## F1 Nb3 O7 (space group Cm), temperature: 600 K
r²SCAN results
median mean free path of heat-carrying phonons: 3.6 nm
κ-weighted median phonon speed: 3.4 km/s
median heat-carrier lifetime: 1.0 ps

## Cu2 Ga1 La1 O7 Sr2 (space group Ima2), temperature: 600 K
r²SCAN results
median mean free path of heat-carrying phonons: 5.1 nm
κ-weighted median phonon speed: 2.6 km/s
median heat-carrier lifetime: 2.3 ps

## Na1 O8 S2 Y1 (space group P2$_1$/m), temperature: 300 K
r²SCAN results
median mean free path of heat-carrying phonons: 11 nm
κ-weighted median phonon speed: 2.6 km/s
median heat-carrier lifetime: 3.8 ps

## Be1 S4 Zn3 (space group I$\bar{4}$2m), temperature: 300 K
r²SCAN results
median mean free path of heat-carrying phonons: 240 nm
κ-weighted median phonon speed: 3.2 km/s
median heat-carrier lifetime: 73 ps

## spinel CdCr$_2$O$_4$ (space group Fd$\bar{3}$m), temperature: 600 K
r2SCAN+U results
median mean free path of heat-carrying phonons: 28 nm
κ-weighted median phonon speed: 3.0 km/s
median heat-carrier lifetime: 8.8 ps

## melilite-type Ba$_2$MgSi$_2$O$_7$, temperature: 600 K
r²SCAN results
median mean free path of heat-carrying phonons: 18 nm
κ-weighted median phonon speed: 2.6 km/s
median heat-carrier lifetime: 7.0 ps

## Mg3 O4 Zn1 (space group P4/mmm), temperature: 300 K
r²SCAN results
median mean free path of heat-carrying phonons: 68 nm
κ-weighted median phonon speed: 5.0 km/s
median heat-carrier lifetime: 15 ps

## O5 Te1 Zr1 (space group C2/c), temperature: 600 K
r²SCAN results
median mean free path of heat-carrying phonons: 17 nm
κ-weighted median phonon speed: 4.7 km/s
median heat-carrier lifetime: 3.1 ps

## Te2 W1 (space group R3m), temperature: 300 K
r2SCAN+rVV10 results
median mean free path of heat-carrying phonons: 110 nm
κ-weighted median phonon speed: 2.1 km/s
median heat-carrier lifetime: 46 ps

## Ba6Mg7F26 (space group Immm), at 300 K
r²SCAN results
median mean free path of heat-carrying phonons: 1.3 nm
κ-weighted median phonon speed: 1.7 km/s
median heat-carrier lifetime: 0.94 ps

## Ba1 O4 Sb2 (space group C2/m), temperature: 300 K
r2SCAN+rVV10 results
median mean free path of heat-carrying phonons: 13 nm
κ-weighted median phonon speed: 1.8 km/s
median heat-carrier lifetime: 7.1 ps

## Cl4 Co1 Na2 (space group Pnma), temperature: 300 K
r2SCAN+U results
median mean free path of heat-carrying phonons: 14 nm
κ-weighted median phonon speed: 1.7 km/s
median heat-carrier lifetime: 6.4 ps

## O12 Sc6 W1 (space group R$\bar{3}$), temperature: 600 K
r²SCAN results
median mean free path of heat-carrying phonons: 23 nm
κ-weighted median phonon speed: 3.9 km/s
median heat-carrier lifetime: 4.1 ps

## Ba2 Cl1 Cs1 S4 Sn1 (space group I4/mcm), temperature: 300 K
r2SCAN+rVV10 results
median mean free path of heat-carrying phonons: 19 nm
κ-weighted median phonon speed: 2.0 km/s
median heat-carrier lifetime: 8.9 ps

## ZnInGaO4 (space group Cmcm), at 300 K
r²SCAN results
median mean free path of heat-carrying phonons: 81 nm
κ-weighted median phonon speed: 3.2 km/s
median heat-carrier lifetime: 23 ps

## Ti1 W3 (space group Fm$\bar{3}$m), temperature: 300 K
r²SCAN results
median mean free path of heat-carrying phonons: 190 nm
κ-weighted median phonon speed: 2.6 km/s
median heat-carrier lifetime: 74 ps

## double perovskite Sr$_2$CoTeO$_6$, temperature: 300 K
r2SCAN+U results
median mean free path of heat-carrying phonons: 14 nm
κ-weighted median phonon speed: 2.8 km/s
median heat-carrier lifetime: 4.4 ps

## F7 Li4 Tl1 (space group F$\bar{4}$3m), temperature: 300 K
r²SCAN results
median mean free path of heat-carrying phonons: 17 nm
κ-weighted median phonon speed: 1.9 km/s
median heat-carrier lifetime: 9.7 ps

## Be1 Mg1 S2 (space group I$\bar{4}$2d), temperature: 300 K
r²SCAN results
median mean free path of heat-carrying phonons: 94 nm
κ-weighted median phonon speed: 3.8 km/s
median heat-carrier lifetime: 23 ps

## CaN (space group C2/m), at 300 K
r²SCAN results
median mean free path of heat-carrying phonons: 18 nm
κ-weighted median phonon speed: 3.6 km/s
median heat-carrier lifetime: 5.1 ps

## PrPS4 (space group I41/acd), at 300 K
r²SCAN results
median mean free path of heat-carrying phonons: 74 nm
κ-weighted median phonon speed: 2.3 km/s
median heat-carrier lifetime: 32 ps

## AgNiPd2O6 (space group C2/m), at 600 K
r2SCAN+U results
median mean free path of heat-carrying phonons: 4.6 nm
κ-weighted median phonon speed: 3.1 km/s
median heat-carrier lifetime: 1.4 ps

## Hg2ZnTe3 (space group Cc), at 300 K
r2SCAN+rVV10 results
median mean free path of heat-carrying phonons: 34 nm
κ-weighted median phonon speed: 1.4 km/s
median heat-carrier lifetime: 28 ps

## Ba1 F6 Pd1 Sr1 (space group Aea2), temperature: 300 K
r²SCAN results
median mean free path of heat-carrying phonons: 15 nm
κ-weighted median phonon speed: 2.0 km/s
median heat-carrier lifetime: 6.7 ps